* Cu3Sn (P63/mmc, no. 194), dilute Zn solute: r2SCAN solution energy of Zn on the Cu site 0.11 eV, solution energy of Zn on the Cu site at saturation 0.42 eV, relaxation volume of Zn on the Cu site 3.2 Å³, solute–vacancy binding energy of Zn substituting for Cu 0.40 eV